Simulation summary

When rutile-type CaCl2(101) (13.9 Å thick film) is calculated with r2SCAN+D3(BJ), the EA is 1.80 eV.
We ran HSE06 on Fr2Zn2Te3(010) [C2/m] (4.5 Å thick film) (remark: doubtful: the cells may differ in a second way, such as a distortion that only some of them made, so their differences needn't come from the stated change) and found that its EA is 2.03 eV.
In experiments on CeO2 (Fm-3m), the electron affinity is 4 eV (from conduction band minimum versus vacuum). We ran r2SCAN on the (111) surface of ceria (CeO2) [Fm-3m] (12.5 Å film) and found that its EA is 4.41 eV.
When SrCaMgAsSb(100) [Cmc21] (4.5 Å thick film) is calculated with BLYP, the EA is 2.10 eV.
When an atomically thin sheet of P2WO8 [P-3m1] (2-layer) is calculated with TASK, the EA is 8.09 eV.
We ran HISS on a thin (010)-oriented layer of CaPb2Te3 (roughly 10 Å in thickness, outermost Ca sites occupied by Zn) and found that its EA is 4.36 eV.
When the (001) surface of Sc2TiO5 [Cmcm] (20.0 Å film) is calculated with r2SCAN, the EA is 4.04 eV.
We ran SCAN+rVV10 on an atomically thin sheet of Sb2SeTe2 [C2/m] (1-layer) and found that its EA is 4.50 eV.
When Zn2OSe(110) [I-42d] (5.4 Å thick film) is calculated with PBEsol+D3(BJ), the EA is 4.19 eV.
We ran r2SCAN on ordered GaP0.5As0.5(010) [P21/m] (13.7 Å thick film) and found that its EA is 4.32 eV.
When an atomically thin sheet of ZnPSeS2 [C2/m] (1-layer) is calculated with r2SCAN+D3(BJ), the EA is 3.67 eV.
When the (100) surface of PbSnSe2 [P4/nmm] (6.5 Å film) is calculated with HSE06, the EA is 3.88 eV.
When the (100) surface of SrSnS2 [Pmn21] (8.3 Å film) is calculated with HLE17, the EA is 3.61 eV.
When a thin (100)-oriented layer of BaZnTiSe4 (film thickness ~12 Å, plane indexed on the ordered lattice) is calculated with PBEsol, the EA is 4.15 eV.
When Rb2PdH4(100) [P42/mnm] (8.7 Å thick film) is calculated with BEEF-vdW, the EA is 1.95 eV.
We ran HSE12 on Hg2Zn3Se3Te2(11-20) [R3m] (4.2 Å thick film) and found that its EA is 3.32 eV.
When an atomically thin sheet of BiScTe3 [R3m] (1-layer) is calculated with LDA (remark: doubtful), the EA is 4.73 eV.
When selenium substituting for sulfur (SeS) (next to 2 Cu and 2 Zr) in a sheet of Cu2ZrS3 (1 out of 18) is calculated with HSE06, the EA is 4.47 eV.
When CuAlSe2(11-20) [R3m] (11.9 Å thick film) is calculated with HSEsol (remark: doubtful: this k-mesh is coarse for a metal), the EA is 4.14 eV.
We ran r2SCAN on In4GaP4As(100) [I-4m2] (8.2 Å thick film) and found that its EA is 3.91 eV.
We ran r2SCAN on KNa2P(010) [Pmmn] (12.8 Å thick film) and found that its EA is 1.92 eV.
When the (001) surface of TeSe [P212121] (16.8 Å film) is calculated with r2SCAN, the EA is 4.14 eV.
When K2NiF6(110) [Fm-3m] (5.7 Å thick film) is calculated with HISS, the EA is 5.38 eV.
We ran optB88-vdW on BaAg2HfSe4(001) [I222] (8.5 Å thick film) and found that its EA is 3.92 eV.